Simulation summary

Crystal & Space group & Case & Functional & Calculated band gap [eV] & experiment \\
\hline
CrAlH6 & R-3 & - & PBEsol+U+SOC & 1.35 & - \\
Au3Cu & Pm-3m & +1.2% shear strain between [110] and [001] & MS2 & 0.00 & unstrained Au3Cu (ordered L1_2, Pm-3m): band gap = 0 eV (metallic, no gap) \\